r²SCAN run on Y3Pt2ZnIn3 (space group P-62m) finished: EFG V_zz (Pt) = 35.7 ×10²¹ V/m², platinum electric field gradient (EFG) asymmetry parameter = 0.00
r²SCAN run on La4RhPtAu2 (space group P2/m) finished: EFG V_zz (Pt) = -7.05 ×10²¹ V/m², platinum electric field gradient (EFG) asymmetry parameter = 0.06
r²SCAN run on TiNiPdAu (space group I-4m2) finished: EFG V_zz (Au) = -19.1 ×10²¹ V/m², gold electric field gradient (EFG) asymmetry parameter = 0.00, size of the Au NMR quadrupolar coupling C_Q = 253 MHz, frequency of the uppermost Au NQR line = 126 MHz
r²SCAN run on La3PtAg (space group C2/m) finished: EFG V_zz (Pt) = -25.0 ×10²¹ V/m², platinum electric field gradient (EFG) asymmetry parameter = 0.48
r²SCAN run on LaRhPdAu (space group Pmmm) finished: EFG V_zz (Au) = -20.9 ×10²¹ V/m², gold electric field gradient (EFG) asymmetry parameter = 0.13
r²SCAN+rVV10 run on OsBr2F2 (space group Cmmm) finished: EFG V_zz (Os) = 4.39 ×10²¹ V/m², osmium electric field gradient (EFG) asymmetry parameter = 0.87, size of the Os NMR quadrupolar coupling C_Q = 91.4 MHz, frequency of the uppermost Os NQR line = 51.2 MHz
r²SCAN run on Co5Ni6Ir (space group Immm) finished: EFG V_zz (Ir) = -5.05 ×10²¹ V/m², iridium electric field gradient (EFG) asymmetry parameter = 0.29, size of the Ir NMR quadrupolar coupling C_Q = 99.7 MHz, frequency of the uppermost Ir NQR line = 50.5 MHz
r²SCAN run on Cu2HgO (space group I4_1/amd) finished: EFG V_zz (Hg) = 7.94 ×10²¹ V/m², mercury electric field gradient (EFG) asymmetry parameter = 0.00
r²SCAN run on IrPd4Pt4 (space group I4/mmm) finished: EFG V_zz (Pt) = -1.84 ×10²¹ V/m², platinum electric field gradient (EFG) asymmetry parameter = 0.47
r²SCAN run on Hf3Rh2IrGa3 (space group P-62m) finished: EFG V_zz (Ir) = 44.5 ×10²¹ V/m², iridium electric field gradient (EFG) asymmetry parameter = 0.00, size of the Ir NMR quadrupolar coupling C_Q = 877 MHz, frequency of the uppermost Ir NQR line = 439 MHz
r²SCAN+rVV10 run on HgInCl (space group I4/mmm) finished: EFG V_zz (Hg) = 17.5 ×10²¹ V/m², mercury electric field gradient (EFG) asymmetry parameter = 0.00, size of the Hg NMR quadrupolar coupling C_Q = 164 MHz, frequency of the uppermost Hg NQR line = 81.9 MHz
r²SCAN run on RuRh6Pt (space group P4/mmm) finished: EFG V_zz (Pt) = 1.67 ×10²¹ V/m², platinum electric field gradient (EFG) asymmetry parameter = 0.00
r²SCAN+rVV10 run on Pb2HgO2IBr (space group Cm) finished: EFG V_zz (Hg) = -55.1 ×10²¹ V/m², mercury electric field gradient (EFG) asymmetry parameter = 0.20, size of the Hg NMR quadrupolar coupling C_Q = 516 MHz, frequency of the uppermost Hg NQR line = 260 MHz
r²SCAN run on Nb2Pd6Pt (space group C2/m) finished: EFG V_zz (Pt) = -19.2 ×10²¹ V/m², platinum electric field gradient (EFG) asymmetry parameter = 0.47
r²SCAN run on ordered Ba0.5Ca0.5Au (space group P4/mmm) finished: EFG V_zz (Au) = -4.60 ×10²¹ V/m², gold electric field gradient (EFG) asymmetry parameter = 0.00, size of the Au NMR quadrupolar coupling C_Q = 60.8 MHz, frequency of the uppermost Au NQR line = 30.4 MHz
r²SCAN run on Fe2Pt (space group Immm) finished: EFG V_zz (Pt) = 5.64 ×10²¹ V/m², platinum electric field gradient (EFG) asymmetry parameter = 0.21
r²SCAN run on Rh3Ir (space group Cmmm) finished: EFG V_zz (Ir) = -2.21 ×10²¹ V/m², iridium electric field gradient (EFG) asymmetry parameter = 0.40, size of the Ir NMR quadrupolar coupling C_Q = 43.6 MHz, frequency of the uppermost Ir NQR line = 22.4 MHz
r²SCAN run on Au2NiAl (space group P4/mmm) finished: EFG V_zz (Au) = -13.7 ×10²¹ V/m², gold electric field gradient (EFG) asymmetry parameter = 0.20, size of the Au NMR quadrupolar coupling C_Q = 181 MHz, frequency of the uppermost Au NQR line = 91.0 MHz
r²SCAN run on Fe4Ni7Pt (space group P-1) finished: EFG V_zz (Pt) = -2.07 ×10²¹ V/m², platinum electric field gradient (EFG) asymmetry parameter = 0.41
r²SCAN run on Ta3RhPt2 (space group P4/mmm) finished: EFG V_zz (Pt) = -17.5 ×10²¹ V/m², platinum electric field gradient (EFG) asymmetry parameter = 0.00
r²SCAN run on Sc3Ir2Ga (space group P4/mmm) finished: EFG V_zz (Ir) = -3.59 ×10²¹ V/m², iridium electric field gradient (EFG) asymmetry parameter = 0.00, size of the Ir NMR quadrupolar coupling C_Q = 70.7 MHz, frequency of the uppermost Ir NQR line = 35.4 MHz
r²SCAN+rVV10 run on RbHgSiTe3 (space group C2/m) finished: EFG V_zz (Hg) = -46.6 ×10²¹ V/m², mercury electric field gradient (EFG) asymmetry parameter = 0.21
r²SCAN run on NaAuS4O14 (space group P2_1/c) finished: EFG V_zz (Au) = -8.99 ×10²¹ V/m², gold electric field gradient (EFG) asymmetry parameter = 0.45
r²SCAN+rVV10 run on OsOF5 (osmium oxypentafluoride) (space group Pna2_1) finished: EFG V_zz (Os) = -6.39 ×10²¹ V/m², osmium electric field gradient (EFG) asymmetry parameter = 0.03, size of the Os NMR quadrupolar coupling C_Q = 133 MHz, frequency of the uppermost Os NQR line = 66.5 MHz
r²SCAN+rVV10 run on AuBi2Te (space group R-3m) finished: EFG V_zz (Au) = 4.97 ×10²¹ V/m², gold electric field gradient (EFG) asymmetry parameter = 0.00, size of the Au NMR quadrupolar coupling C_Q = 65.7 MHz, frequency of the uppermost Au NQR line = 32.8 MHz
r²SCAN run on Ba5Ir2O10 (space group C222_1) finished: EFG V_zz (Ir) = 31.2 ×10²¹ V/m², iridium electric field gradient (EFG) asymmetry parameter = 0.18, size of the Ir NMR quadrupolar coupling C_Q = 615 MHz, frequency of the uppermost Ir NQR line = 309 MHz
r²SCAN run on Ba2Au3Sn6 (space group P-62m) finished: EFG V_zz (Au) = -4.66 ×10²¹ V/m², gold electric field gradient (EFG) asymmetry parameter = 0.11
r²SCAN run on Co5Ni4Ir (space group P1) finished: EFG V_zz (Ir) = -4.84 ×10²¹ V/m², iridium electric field gradient (EFG) asymmetry parameter = 0.48, size of the Ir NMR quadrupolar coupling C_Q = 95.6 MHz, frequency of the uppermost Ir NQR line = 49.6 MHz
r²SCAN run on La4Ir2In5 (space group P2/m) finished: EFG V_zz (Ir) = 36.3 ×10²¹ V/m², iridium electric field gradient (EFG) asymmetry parameter = 0.70, size of the Ir NMR quadrupolar coupling C_Q = 716 MHz, frequency of the uppermost Ir NQR line = 386 MHz
r²SCAN run on Ba2OsN4 (space group P2_1/m) finished: EFG V_zz (Os) = 4.22 ×10²¹ V/m², osmium electric field gradient (EFG) asymmetry parameter = 0.87, size of the Os NMR quadrupolar coupling C_Q = 87.7 MHz, frequency of the uppermost Os NQR line = 49.0 MHz
r²SCAN run on LaIrGe (space group I4_1md) finished: EFG V_zz (Ir) = 30.1 ×10²¹ V/m², iridium electric field gradient (EFG) asymmetry parameter = 0.85
r²SCAN run on Ca4Pd3Au (space group P4/mmm) finished: EFG V_zz (Au) = -0.23 ×10²¹ V/m², gold electric field gradient (EFG) asymmetry parameter = 0.00